Simulation summary

When SrMg6In6 intermetallic (#71) is calculated with r²SCAN, the ρ_calc is 4.82 g cm⁻³, the energy above the convex hull of competing phases is 22 meV per atom, the cohesive energy of the solid is 2.27 eV atom⁻¹ and the density of states at the Fermi energy is 0.30 per eV per atom.
We ran r²SCAN on Mg2HfS4 (Pnma) and found that its ρ_calc is 3.86 g cm⁻³, its energy above the convex hull of competing phases is 137 meV per atom and its cohesive energy of the solid is 4.68 eV atom⁻¹.
When the magnesium indium nitride MgIn2N2 (#166) is calculated with r²SCAN, the ρ_calc is 6.45 g cm⁻³, the energy above the convex hull of competing phases is 14 meV per atom and the cohesive energy of the solid is 3.56 eV atom⁻¹.
When NbCuSi2 (P4/nmm) is calculated with r²SCAN, the ρ_calc is 6.33 g cm⁻³, the energy above the convex hull of competing phases is -36 meV per atom, the cohesive energy of the solid is 5.36 eV atom⁻¹ and the density of states at the Fermi energy is 0.16 per eV per atom.